Computed values

bare Mo(110) surface, reaction toluidine → C7H8N* + H* (by N-H scission; toluidine = p-toluidine), supercell area of 1.12 nm² by r2SCAN+rVV10 → Bader charge of the reacting Mo atom at the transition state 0.26 e, Bader charge of the reacting N atom at the transition state -1.16 e, Bader charge of the reacting H atom at the transition state -0.01 e